Formula	System	Theory	Remark	E$_{seg}$ relative to a substitutional site in bulk Ru (negative if bound) [eV]
Ag at the (10$\bar{1}$1)[1$\bar{2}$10] symmetric tilt grain boundary of hcp Ru	substituting for Ru 2.3 Å from the boundary plane, one solute atom per 0.66 nm²	DFT (r2SCAN)	this method missed its lab check	-0.28